Calculated properties

* Ti3CuAl2 (No. 10), point defect Mn(Cu), 1 in 4: PBEsol density of states within about 0.4 eV of the Fermi energy 0.946 states/eV per atom
* V2MnPd8, thin (100)-oriented layer, about 13 Å thick (on the ordered crystal's own axes), with Au for the outermost Pd: r²SCAN density of states within about 0.2 eV of the Fermi energy 0.676 states/eV per atom, spin polarization around the Fermi energy 38.66 %, largest atomic spin magnetic moment 4.318 μ_B
* PbCdSTe (No. 160), (11-20) face, 6.3 Å film: AM05 electron affinity 3.01 eV
* Ti3GaC (No. 12), (110) face, 8.9 Å film: PET-MAD-S 1.6 (machine-learned potential) surface energy per unit area 2.62 J/m²
* Y5Ir2 (No. 15): r²SCAN density of states within about 0.4 eV of the Fermi energy 0.935 states/eV per atom
* TiNb3C2P2 (No. 156), (11-20) face, 6.5 Å film: HSE12s vacuum work function 4.16 eV
* Ti3TaW4 (Cmm2): HISS density of states within about 0.2 eV of the Fermi energy 0.860 states/eV per atom
* Ta3CrSe8 (P-6m2), Sb substituting for Ta (site 2 of 2), 1 in 9: HSE06 (remark: not the ground state; doubtful: it includes the strain energy of another functional's geometry) substitution energy E_sub 4.03 eV